(110) pyrite-type SiN2 surface, 9.4 Å film | PET-OMat-S (machine-learned potential) | surface energy 4.10 J/m2
(010) CsRbPdSe2 surface [Imm2, #44], 11.4 Å film | r²SCAN+SOC (remark: doubtful: it includes the strain energy of another functional's geometry) | surface energy 0.45 J/m2
(11-20) Ti6Ta2Mo surface [P-3, #147], 15.7 Å film | DFT (r2SCAN) | surface energy 2.24 J/m2
(100) Zr2Ni2Sn surface [P4_2/mnm, #136], 3.5 Å film | hybrid DFT (HSE06) (remark: doubtful: it includes the strain energy of another functional's geometry) | surface energy 2.01 J/m2
(11-20) CaAu3Zn3 surface [P6_3/m, #176], 8.3 Å film | DFT (r2SCAN) | surface energy 0.92 J/m2
(100) ZrAg5 surface [C2/m, #12], 13.1 Å film | optB88-vdW (remark: doubtful: it includes the strain energy of another functional's geometry) | surface energy 1.33 J/m2
(100) K2NaCdF6 surface [I4/m, #87], 12.0 Å film | DFT (r2SCAN) | surface energy 0.44 J/m2
(010) Ti3S surface [Cmcm, #63], 9.2 Å film | WC (remark: doubtful: it includes the strain energy of another functional's geometry) | surface energy 2.33 J/m2
(010) Sc2AlNbO7 surface [Cm, #8], 13.3 Å film | hybrid DFT (HSE06) | surface energy 1.25 J/m2
(100) ordered Sr0.5Ca0.5Te2 surface [P4/nbm, #125], 3.4 Å film | DFT (PBEsol) | surface energy 0.54 J/m2
(11-20) Hf3NbN4 surface [R-3m, #166], 6.3 Å film | r²SCAN+rVV10 | surface energy 3.04 J/m2
(100) K5AuI4 surface [I4/mmm, #139], 9.8 Å film | HSEsol (remark: doubtful: it includes the strain energy of another functional's geometry) | surface energy 0.19 J/m2
(010) Y2ScAu surface [Imm2, #44], 10.2 Å film | DFT (PBEsol) | surface energy 1.06 J/m2
SrMg2Au [Cmcm], (110) surface, 12.3 Å film | DFT (PBEsol) | surface energy 0.85 J/m2
(11-20) CsYbS2 surface [R-3m, #166], 5.9 Å film | DFT (r2SCAN) | surface energy 0.66 J/m2
In2Al [Fddd], (010) surface, 7.2 Å film | vdW-DF (remark: doubtful: it includes the strain energy of another functional's geometry) | surface energy 0.40 J/m2